{"compound": "NiGaSn(101) surface", "space_group": "Pnma", "system": "nonmagnetic calculation", "method": "r²SCAN", "WF [eV]": 4.4}